Calculated properties

Rb2CaPu3O12 (No. 5) by r²SCAN shifted to the HSE06 gap => refractive index for 589 nm light polarised at an angle of 17° to the a-axis 2.05, n_b(589 nm) 2.26, index of refraction at 589 nm for light polarized 49° from the c-axis 2.35
ZnIn2SeS3 (No. 1) by r²SCAN+rVV10 => valence-band separation E_v1 − E_v2 0.05 eV
tetragonal KSbF6 (No. 132) by r2SCAN => energy above hull (E_hull) 0.0 meV atom⁻¹, atomization energy per atom 3.86 eV per atom, ρ 3.44 g/cm^3, formation energy with SOC -2.767 eV per atom [experiment: KSbF6 (cubic, Ia-3): density 3.457 g/cm³]
AlTeBr (No. 14) by r2SCAN => r²SCAN bandgap excluding SOC 3.21 eV
Ti3Rh2Sn3 (P-62m) by r2SCAN => elastic constant C11 216 GPa, elastic constant C12 97.8 GPa, elastic constant C13 84.8 GPa, elastic constant C33 232 GPa, elastic constant C44 62.4 GPa
Rh3GeBi2 (No. 36) by r2SCAN => 450 nm reflectance 50 %, 550 nm reflectance 50 %, 633 nm reflectance 55 %, 650 nm reflectance 56 %
RbSnCl2F (No. 11) by r²SCAN+rVV10 => number of electrons in occupied 3p states per Cl atom 5.5, barycentre of the filled part of the Cl 3p band referenced to the valence band edge E_v -2.33 eV, number of electrons in occupied 2p states per F atom 5.7, barycentre of the filled part of the F 2p band referenced to the valence band edge E_v -3.92 eV
Sc6NiGa5 (No. 65) by r2SCAN => net magnetization 0.062 T, DOS spin polarization at E_F 8 %